Simulation summary

[r²SCAN] cubic IrGe (P2_13): D(E) averaged from about 0.2 eV below to about 0.2 eV above EF = 0.158 states/eV per atom
[GGA-PBEsol] Ti5W (P6/mmm): mean atomic volume = 16.1 Å^3/atom
[PBEsol+DMFT] tetragonal CrHfF6 (I4/mmm), at 6 gigapascals: calculated band gap = 3.42 eV
[r²SCAN] orthorhombic ordered Ga0.75Al0.25P0.25As0.75 (Pmm2), keeping the Ga3AlPSb3 lattice: calculated band gap = 0.20 eV
[DFT-LDA] rhombohedral ZnCuHf2O6 (R3): D(E) averaged from about 0.2 eV below to about 0.2 eV above EF = 0.419 states/eV per atom, spin polarization around the Fermi energy = -99.01 %, largest local spin magnetic moment μ_spin = 0.588 μB
[r²SCAN] CaMg2As2O8 (R-3): ΔHf = -2.29 eV atom⁻¹
[r²SCAN] tetragonal Co2CuAl3 (P4/mmm), +0.75% (100) biaxial strain: mean atomic volume = 11.9 Å^3/atom
[r2SCAN+rVV10] monoclinic LiBiS (P2_1/m): calculated band gap = 0.00 eV
[GGA-PBEsol] Ta5Nb4 (I4/mmm), +3% uniaxial strain along [001]: D(E) averaged from about 0.2 eV below to about 0.2 eV above EF = 1.393 states/eV per atom, E_strained − E_unstrained = 7.122 meV per atom, stress along the uniaxial loading direction (positive for tension) = 4.672 GPa
[GGA-PBEsol] Ni2Co5Cu (Cmmm): ΔHf = 0.06 eV atom⁻¹
[HSE] tetragonal Li3BiO4 (I-42m): electron effective mass = 0.55 m₀
[SCAN] rhombohedral VWTi2C4 (R-3m): calculated band gap = 0.00 eV